Simulation summary

According to HSE06 on r2SCAN+rVV10 geometries, monoclinic (P21/c) HfO2 with Sc on 6.25% of the cation sites and compensating vacancies on 1.56% of the O sites (clamped to the polar phase's (001) plane at +3% biaxial strain, in its own lowest orientation, one quasi-random Hf30Sc2O63 cell) (remark: not checked against measurements) has an energy relative to the polar Pca21 film of -126.3 meV per formula unit.
At the r2SCAN on HSE06 geometries level, the Ge_{Al}–Ge_{Al} center in alpha-Al₂O₃ in R3̄c (charge +1, spin 1/2, about C3 symmetry, nucleus: Al with 6 O at 1.83 to 2.01 Å, 3.7 Å from the atom with the most spin, mean of 3 alike) (remark: this charge is never the stable one) shows a quadrupole coupling eQVzz/h of ²⁷Al of 2.56 MHz and a net spin on the atom (in its Voronoi cell) of 0.002 electrons.
At the RPBE on r2SCAN geometries level, Sn impurity in IrO₂ in P4₂/mnm (rich limits set by the pure elements or spontaneous vacancies, ignoring other compounds) (remark: not checked against measurements) shows an equilibrium activation energy of diffusion as an interstitial, from its most stable site (Ir-rich) of 7.14 eV and an equilibrium activation energy of diffusion as an interstitial, from its most stable site (O-rich) of 8.96 eV.
According to r2SCAN+rVV10, the reaction N-Si(NCO)3* + NH3 → N-Si(NCO)2(NH2)* + HNCO (co-reactant's ligand exchange; following N-H* + Si(NCO)4 → N-Si(NCO)3* + HNCO; the grafted Si is bonded to one NH of the surface) on β-Si₃N₄(0001) with NH₂ at 6.0 × 10¹⁴ cm⁻² and NH at 6.0 × 10¹⁴ cm⁻² (1.50 nm² cell) has a zero-point correction to the activation barrier (from the adsorbed state) of -0.05 eV, a zero-point correction to the transition-state energy (relative to the separated reactants) of 0.04 eV and a zero-point correction to the adsorption energy before reaction of 0.09 eV.